DFT-LDA predicts that ordered Cs0.5K0.5CaAs (space group P4mm, #99) has an E_f of -0.91 eV/atom.
HISS gives B2 HfNi (space group Pm-3m) a theoretical band-gap energy of 0.00 eV.
r2SCAN-L predicts that ordered Ga1.5Al0.5NSb (space group Cmm2, #35) has an E_f of -0.07 eV/atom.
hybrid DFT (HSE06) gives cadmium zinc sulfide (CdZn2S3) (space group I-4m2, #119) (+1.5% biaxial strain in the (001) plane) a theoretical lowest direct bandgap of 2.780 eV.
BLYP gives intermetallic Li6YLuBi4 (space group C2/m, #12) an E_f of -0.68 eV/atom.
DFT (PBEsol) gives lithium iridium selenide (LiIrSe2) (space group R-3m, #166) (remark: doubtful) a direction-averaged optical dielectric constant of 14.17 and a direction-averaged n(0) of 3.765.
DFT (r2SCAN) predicts that intermetallic ScW (space group P4/nmm, #129) has a crystal density of 9.601 g/cm³, an avg. NN distance rNN of 2.784 Å, a unit-cell parameter a of 3.233 Å, a lattice parameter c of 7.571 Å and an average of the 14 shortest interatomic distances from the Sc site of 3.288 Å.
DFT (r2SCAN) gives Ti2CSb (space group R-3m, #166) a resistivity ρ at 300 K of 33.1 μΩ cm.
mTASK gives magnesium vanadium nitride (Mg2VN3) (space group C2/c, #15) a direction-averaged hole mass mh (harmonic mean) of 0.492 m_e.
DFT (PBEsol) predicts that ZnAl2O4 spinel (space group Fd-3m, #227) (-2% biaxial strain in the (110) plane) has a frequency of the lowest Γ-point optical mode (negative values denote imaginary frequencies) of 188.9 cm⁻¹, a direction-averaged optical dielectric constant of 3.457 and a direction-averaged n(0) of 1.859. As measured, unstrained ZnAl2O4 (gahnite, Fd-3m) has a refractive index of 1.8 (at 589 nm).
DFT (PBEsol) gives AcHgO6I (space group P312, #149) a direction-averaged optical dielectric constant of 4.260, a direction-averaged n(0) of 2.064 and an extraordinary minus ordinary refractive index of -0.156.
HSE12s+SOC gives PtAgCu2 (space group P4mm) (on the lattice of NiAgCu2) a theoretical band-gap energy of 0.00 eV.